* alpha-Al2O3 in R-3c, vacancy of O, charge +1, spin 1/2, about C2 symmetry, nucleus: Al with 5 O at 1.84 to 1.95 Å, with the most spin, mean of 2 alike: HSE06 (remark: the isotropic part lacks core polarization) isotropic hyperfine parameter a for ²⁷Al 140 MHz, ²⁷Al anisotropic hyperfine constant b (A∥ = a + 2b) 12.8 MHz